formula	symmetry	system	theory	remark	result
GaAlPAs	P3m1	neutral Al-on-P antisite, 36-atom cell	DSH	doubtful	calculated maximum bandgap in the neighbourhood of the Fermi energy 0.719 eV; net spin magnetization integrated over the cell 2 μB
GaHgTeI	-	Cd(Ga) in a sheet, 1/9 substitution	r²SCAN	-	calculated maximum bandgap in the neighbourhood of the Fermi energy 1.122 eV; calculated occupied-unoccupied gap 0.255 eV
orthorhombic Al3Ga4P7	No. 44	In(Ga) (site 2 of 2), 1/8 substitution	HSE	-	calculated maximum bandgap in the neighbourhood of the Fermi energy 2.250 eV; calculated occupied-unoccupied gap 2.250 eV
tetragonal Zn2CdSSe2	No. 119	Bi(Se), 1/10 substitution	DD-r2SCANH	-	calculated maximum bandgap in the neighbourhood of the Fermi energy 1.290 eV; calculated occupied-unoccupied gap 1.290 eV; net spin magnetization integrated over the cell 1 μB; largest local spin magnetic moment μ_spin 0.251 μB